First-principles data

Q: What does r2SCAN give for rhombohedral Zn₉Cu₁₄Si₃ (R3m)?
A: The ρ_calc is 8.07 g cm⁻³, the E_compound − E_competing phases is 36 meV/atom, the cohesive energy Ec is 3.21 eV per atom and the density of states at the Fermi energy is 0.14 per eV per atom.

Q: What does r2SCAN0 give for PrLuTeO6 (I4)?
A: The ρ_calc is 5.80 g cm⁻³ and the E_compound − E_competing phases is 194 meV/atom.

Q: What does r2SCAN give for trigonal RuSi₃B₄C₃ (P3m1)?
A: The ρ_calc is 4.13 g cm⁻³, the E_compound − E_competing phases is 243 meV/atom, the cohesive energy Ec is 6.20 eV per atom and the density of states at the Fermi energy is 0.25 per eV per atom.

Task: estimate the r2SCAN result for tetragonal Sn₂Ru₄TaY (P4/mmm).
Answer: ρ_calc 11.28 g cm⁻³, E_compound − E_competing phases -65 meV/atom and cohesive energy Ec 5.95 eV per atom